Computed values

[DFT (r2SCAN)] ZrNb₂C₃ (Immm, #71): mass per unit volume = 7.35 g/cm^3, energy relative to competing phases = 16 meV/atom, atomization energy per atom = 7.67 eV/atom, electronic density of states at the Fermi level N(E_F) = 0.31 per eV per atom
[DFT (r2SCAN)] Na₇Pr₁₆CuGeRu₇O₄₈ (P-1, #2): mass per unit volume = 6.48 g/cm^3, energy relative to competing phases = 24 meV/atom
[DFT (r2SCAN)] Hf₁₀TlGa₃C₆Bi (P3m1, #156): mass per unit volume = 11.73 g/cm^3, atomization energy per atom = 6.64 eV/atom, electronic density of states at the Fermi level N(E_F) = 0.237 per eV per atom
[DFT (PBEsol)] ErMo₁₅C₈ (P1, #1): mass per unit volume = 9.42 g/cm^3, energy relative to competing phases = 36 meV/atom, electronic density of states at the Fermi level N(E_F) = 0.52 per eV per atom
[DFT (r2SCAN)] RbNa₂VO₄ (I-42m, #121): mass per unit volume = 3.27 g/cm^3, atomization energy per atom = 4.72 eV/atom
[DFT (r2SCAN)] Lu₇BiO₁₂ (C2/c, #15): mass per unit volume = 9.46 g/cm^3, energy relative to competing phases = 20 meV/atom, atomization energy per atom = 6.85 eV/atom
[r²SCAN+rVV10] Sc₂IrSbI₂ (P3m1, #156), ISPIN = 1: mass per unit volume = 6.24 g/cm^3, atomization energy per atom = 4.73 eV/atom
[r²SCAN+U] Hg₄Ti₆Ta₄O₂₅ (P2, #3): mass per unit volume = 7.61 g/cm^3, energy relative to competing phases = 38 meV/atom